Compound	Space group	System	Method	Remark	Result
Ca4IrO6	R-3c	Rh-for-Ir substitution (RhIr), 1 in 4	r2SCAN+rVV10	-	substitution energy E_sub -0.50 eV
Y3LuS4Te2	C2	-	GGA-PBEsol	doubtful: it relaxed to a cell whose proportions differ from the given one's by over 8%	transverse wave speed cT in a polycrystalline solid 2.255 km/s; θD from the mean sound velocity 244.7 K
beta-strontium cyanamide	-	(11-20) surface plane, 7.9 Å film	r2SCAN+rVV10	-	EA 1.27 eV
Ti3AuC	Pm-3m	Si-for-C substitution (SiC), 1 in 8	HSE	-	density of states within about 0.4 eV of the Fermi energy 0.317 states/eV per atom
TaNbSn3S7Se3	Cm	-	r2SCAN+D3(BJ)	-	crystal density 5.104 g/cm^3; mean nearest-neighbour distance 2.517 Å; lattice parameter along the a axis 13.56 Å; lattice parameter b 3.608 Å; unit-cell parameter c 14.54 Å; angle between the a and c axes of the conventional cell 93.46 deg
fergusonite LuNbO4	C2/c	(110) surface, 14.0 Å film	sX-LDA	-	EA 1.77 eV
cesium hexachlorostannate	P-3m1	(10-10) surface plane, 6.2 Å film	HSE	-	E_surf 0.10 J/m²
Sc6Ru5	Immm	-	r2SCAN+SOC	-	volume per atom 17.7 Å³/atom